First-principles data

Formula	Space group	Method	Result
trigonal NaMo(SO<sub>4</sub>)<sub>2</sub>	No. 147	r²SCAN+U	abs(C<sub>Q</sub>) for Mo 1.86 MHz; position of the highest-frequency peak in the molybdenum NQR spectrum 0.559 MHz; main component V<sub>zz</sub> of the EFG tensor at S -3.72 ×10²¹ V/m²; quadrupole asymmetry parameter for sulfur 0.00; abs(C<sub>Q</sub>) for S 6.24 MHz; position of the highest-frequency peak in the sulfur NQR spectrum 3.12 MHz
tetragonal PrMn<sub>2</sub>Ge<sub>2</sub>	No. 139	r²SCAN	abs(C<sub>Q</sub>) for Ge 51.1 MHz; position of the highest-frequency peak in the germanium NQR spectrum 8.52 MHz
monoclinic ZnGa<sub>2</sub>TeO<sub>6</sub>	No. 15	r²SCAN	abs(C<sub>Q</sub>) for Ga 18.2 MHz; position of the highest-frequency peak in the gallium NQR spectrum 10.3 MHz; main component V<sub>zz</sub> of the EFG tensor at Te -34.1 ×10²¹ V/m²; quadrupole asymmetry parameter for tellurium 0.43
orthorhombic Sr<sub>2</sub>CaSi<sub>2</sub>	No. 71	r²SCAN	abs(C<sub>Q</sub>) for Ca 7.45 MHz; position of the highest-frequency peak in the calcium NQR spectrum 1.59 MHz; main component V<sub>zz</sub> of the EFG tensor at Si 3.49 ×10²¹ V/m²; quadrupole asymmetry parameter for silicon 0.67
BiZnF5	C2/c	r²SCAN	abs(C<sub>Q</sub>) for Zn 20.8 MHz; position of the highest-frequency peak in the zinc NQR spectrum 6.20 MHz
tetragonal Sc<sub>4</sub>BiSb<sub>2</sub>	No. 122	r²SCAN	abs(C<sub>Q</sub>) for Bi 109 MHz; position of the highest-frequency peak in the bismuth NQR spectrum 18.2 MHz; main component V<sub>zz</sub> of the EFG tensor at Sb 4.28 ×10²¹ V/m²; quadrupole asymmetry parameter for antimony 0.54; abs(C<sub>Q</sub>) for Sb 56.1 MHz; position of the highest-frequency peak in the antimony NQR spectrum 16.0 MHz
tetragonal Ag<sub>2</sub>Sn<sub>2</sub>Bi	No. 127	r²SCAN	abs(C<sub>Q</sub>) for Bi 37.5 MHz; position of the highest-frequency peak in the bismuth NQR spectrum 6.26 MHz
trigonal RbTlThCl<sub>6</sub>	No. 163	r²SCAN+rVV10	abs(C<sub>Q</sub>) for Cl 6.57 MHz; position of the highest-frequency peak in the chlorine NQR spectrum 3.48 MHz